Calculated properties

Crystal; Symmetry; System; Functional; Remark; Result; measured
BaAgPSe4; I-4; -; BLYP; doubtful: it includes the strain energy of another functional's geometry; formation energy -0.68 eV atom⁻¹; -
Fe-Ni-Cu compound FeNiCu2; I-4m2, No. 119; -; DFT (r2SCAN); -; net magnetization 0.97 μB/atom; -
Nb-Au compound NbAu5; Cmmm, No. 65; under biaxial strain of -1% in the (001) plane; DFT (PBEsol); -; "density of states within about 0.2 eV of the Fermi energy 0.901 states/eV per atom; energy difference ΔE with respect to the unstrained lattice 1.114 meV atom⁻¹; mean in-plane normal stress in the tension-positive convention -0.851 GPa"; -
ruthenium silver fluoride RuAgF6; R-3, No. 148; -; DFT (PBEsol); doubtful; harmonic mean of the directional hole effective masses 3.416 m0; -
cesium gadolinium telluride CsGdTe2; P6_3/mmc, No. 194; -; DFT (r2SCAN); -; cell volume per atom 40.5 Å3/atom; -
zirconium molybdenum silicide ZrMoSi; P-62m, No. 189; -; DFT (LDA); doubtful: it includes the strain energy of another functional's geometry; formation energy -0.66 eV atom⁻¹; -
sodium copper chloride Na2CuCl3; I4/mmm, No. 139; -; DFT (LDA); -; harmonic mean of the directional hole effective masses 1.337 m0; -
titanium disulphide; P6_3/mmc, No. 194; -; rev-vdW-DF2; -; "density of states within about 0.2 eV of the Fermi energy 0.376 states/eV per atom; G_VRH 18.89 GPa; isotropic Young's modulus in the Voigt–Reuss–Hill (VRH) scheme 49.84 GPa; relative energy E_rel (reference: C2/m structure) -43.39 meV atom⁻¹; Voigt-Reuss-Hill Poisson ratio ν_VRH 0.319"; -
Al4NP2Sb; Pmm2, No. 25; -; hybrid DFT (HSE06); -; density of states within about 0.2 eV of the Fermi energy 0.030 states/eV per atom; -
tungstic oxide; P6_322, No. 182; -; DFT (r2SCAN); -; "extinction coefficient at 589 nm 0.151; index of refraction at 193 nm 0.884"; WO3 (P21/c): refractive index 2.5 (single crystal, 298 K, mean of principal indices, modified Chaulnes method)
Sc3SbIn2F14; Imm2, No. 44; 10 GPa; sX-LDA; -; computed band gap 4.10 eV; -
SnCaSb2O8; Cmmm, No. 65; -; DFT (r2SCAN); -; electron effective mass 0.27 m0; -